Compound  Symmetry  Case  Method  Remark  Result
HgZn5Se6  R3  neutral Hg-on-Se antisite (site 3 of 4), 24-atom cell  LDA  -  net spin moment of the cell 0.000 μB; largest spin moment on one atom 0.000 μB
CuKS  Pnma  nickel incorporated on the copper sublattice (Ni_Cu), 1 in 8  r2SCAN  -  net spin moment of the cell 1 μB; largest spin moment on one atom 0.866 μB
CuB2SnO6  P-1  neutral O vacancy (site 2 of 3), 30-atom cell  vdW-DF-cx  -  net spin moment of the cell 1 μB; largest spin moment on one atom 0.415 μB
epsilon-iron monosilicide  -  tin incorporated on the iron sublattice (Sn_Fe), 1 in 16  PBEsol+SOC  -  net spin moment of the cell 2.038 μB; largest spin moment on one atom 0.447 μB; largest orbital moment on one atom, in size 0.009 μB
Sr2SnO4 (distrontium stannate)  Cmce  tungsten incorporated on the tin sublattice (W_Sn), 1 in 4  r²SCAN-L  -  net spin moment of the cell 2 μB; largest spin moment on one atom 1.430 μB
double perovskite La2MgGeO6  -  iridium incorporated on the magnesium sublattice (Ir_Mg), 1 in 4  AM05  -  net spin moment of the cell 1 μB; largest spin moment on one atom 0.627 μB
rhombohedral antimony tritelluride  -  niobium incorporated on the antimony sublattice (Nb_Sb), 1 in 14  rVV10  -  net spin moment of the cell 1.938 μB; largest spin moment on one atom 1.294 μB
Al7As2Sb5  Cm  neutral Al vacancy (site 7 of 7), 42-atom cell  EV93  doubtful  net spin moment of the cell 0.395 μB; largest spin moment on one atom 0.065 μB
AlFe9Si6  Amm2  close pair  HSE06  doubtful  net spin moment of the cell 37.12 μB
SrV3O7  Pmmn  Bi substituting for V (9-fold site), 1 in 12  r²SCAN+rVV10  -  net spin moment of the cell 10 μB; largest spin moment on one atom 0.774 μB
MnO  R-3m  neutral Mn vacancy, under -3.6% of biaxial strain in the (0001) plane, 28-atom cell  PBEsol  -  net spin moment of the cell 3 μB; largest spin moment on one atom 3.883 μB
HgCd2S3  Cm  neutral cadmium vacancy (V_Cd) (site 2 of 4), 36-atom cell  r2SCAN  doubtful: the moment doesn't fit the electron count, so bands are partly filled on this k-mesh  net spin moment of the cell 0.501 μB; largest spin moment on one atom 0.069 μB
Li2NaSb  Fm-3m  neutral antimony vacancy (V_Sb), 32-atom cell  mBJ  doubtful: the moment doesn't fit the electron count, so bands are partly filled on this k-mesh  net spin moment of the cell 0.778 μB; largest spin moment on one atom 0.012 μB
hexagonal YH3O3  -  barium incorporated on the yttrium sublattice (Ba_Y), 1 in 4  rMGGAC  -  net spin moment of the cell 0.957 μB; largest spin moment on one atom 0.093 μB
Y2ScAlO6  C2/m  P substituting for O (3-fold site), 1 in 36  r2SCAN  -  net spin moment of the cell 1 μB; largest spin moment on one atom 0.392 μB
Al2InP3  P3m1  germanium incorporated on the aluminum sublattice (Ge_Al) (site 4 of 4), 1 in 16  WC  doubtful: the moment doesn't fit the electron count, so bands are partly filled on this k-mesh  net spin moment of the cell 0.556 μB; largest spin moment on one atom 0.059 μB
AlMnLa3S7  P6_3  zinc incorporated on the manganese sublattice (Zn_Mn), 1 in 4  r2SCAN  not the ground state  net spin moment of the cell 15 μB; largest spin moment on one atom 4.400 μB
Mg2C3  Pnnm  Fe substituting for Mg, 1 in 16  r²SCAN+rVV10  -  net spin moment of the cell 4 μB; largest spin moment on one atom 3.253 μB
FeTi2O5 (ferrous dititanate)  Cmcm  nitrogen incorporated on the oxygen sublattice (N_O) (next to 1 Fe and 3 Ti), 1 in 30  PBEsol  -  net spin moment of the cell 25 μB; largest spin moment on one atom 3.501 μB
HgNO3I  Pnma  neutral copper interstitial (Cu_i), 48-atom cell  EV93  -  net spin moment of the cell 1.011 μB; largest spin moment on one atom 0.277 μB
ordered NaBr0.25I0.75  Pm-3m  tellurium incorporated on the iodine sublattice (Te_I), 1 in 12  r2SCAN  -  net spin moment of the cell 0.998 μB; largest spin moment on one atom 0.430 μB
OsBaTeO6  P312  neutral native oxygen interstitial (O_i), 27-atom cell  PBEsol+SOC  doubtful: the moment doesn't fit the electron count, so bands are partly filled on this k-mesh  net spin moment of the cell 1.724 μB; largest spin moment on one atom 0.404 μB; largest orbital moment on one atom, in size 0.079 μB
hexagonal GaYO3  P6_3cm  rhodium incorporated on the gallium sublattice (Rh_Ga), 1 in 6  r²SCAN+rVV10  -  net spin moment of the cell 2 μB; largest spin moment on one atom 1.141 μB
Zn6HgS5Se2  Cm  nitrogen incorporated on the sulfur sublattice (N_S) (site 1 of 5), 1 in 15  PBEsol  doubtful: it relaxed to a cell whose proportions differ from the given one's by over 8%  net spin moment of the cell 0.152 μB; largest spin moment on one atom 0.027 μB
RbBeCl3  C2/m  neutral Cl vacancy (4-fold site), 30-atom cell  r²SCAN+D3(BJ)  -  net spin moment of the cell 1 μB; largest spin moment on one atom 0.184 μB
ordered PbSe0.5Te0.5  P4/mmm  phosphorus incorporated on the selenium sublattice (P_Se) (site 1 of 2), 1 in 6  PBEsol  doubtful  net spin moment of the cell 0.399 μB; largest spin moment on one atom 0.112 μB
Ga7AlAs8  R3  Si substituting for Ga (site 3 of 3), 1 in 14  r2SCAN  -  net spin moment of the cell 0.926 μB; largest spin moment on one atom 0.097 μB
α-V2O5  Pmmn  Re substituting for V, 1 in 8  PBEsol  doubtful  net spin moment of the cell 0.500 μB; largest spin moment on one atom 0.146 μB
Cs2PbCl2At2  I4/mmm  neutral Cl vacancy, 35-atom cell  r2SCAN  -  net spin moment of the cell 1 μB; largest spin moment on one atom 0.144 μB
CdZnI4  P-4m2  Ga substituting for Zn, 1 in 4  HSE06+D3(BJ)  doubtful  net spin moment of the cell 0.500 μB; largest spin moment on one atom 0.151 μB
thortveitite (scandium pyrosilicate)  C2/m  palladium incorporated on the scandium sublattice (Pd_Sc), 10% Pd  optB88-vdW  -  net spin moment of the cell 1 μB; largest spin moment on one atom 0.588 μB
WZn2MnO6  R3  cadmium incorporated on the manganese sublattice (Cd_Mn), 1 in 4  PBEsol  not the ground state  net spin moment of the cell 15 μB; largest spin moment on one atom 4.065 μB